Within r²SCAN, Sr2ZrTiO6 (No. 87) is found to have a magnetic moment of 0.00 μ_B/atom.
Within r2SCAN+U, Fe4V3O13 (No. 160) is found to have a magnetic moment of 0.05 μ_B/atom.
Within PBE, Cs2PtTe2 (No. 71) is found to have a magnetic moment of 0.00 μ_B/atom.
Within r²SCAN, YMn2Ir4Si2 (No. 139) is found to have a magnetic moment of 0.00 μ_B/atom.